Computed values

With DD-r²SCAN, we obtain for Vac_N in beta-Si3N4 (N site with Si coordination number 3 and average bond distance 1.73 Å, supercell moment 0 μB for charge +3, 1 μB for charge +2) (remark: one charge is never the lowest (negative U); such values missed their lab check) an E(q = +3, Req of q = +2) − E(q = +3, Req of q = +3) of 1.79 eV, a Huang–Rhys factor S for relaxation in charge state +3 from the geometry of charge state +2 of 54, an energy of the effective phonon mode at charge +3, 1D configuration coordinate for the +3/+2 transition of 30 meV, an E(q = +2, Req of q = +3) − E(q = +2, Req of q = +2) of 2.02 eV, a Huang–Rhys factor S for relaxation in charge state +2 from the geometry of charge state +3 of 50 and an energy of the effective phonon mode at charge +2, 1D configuration coordinate for the +3/+2 transition of 37 meV.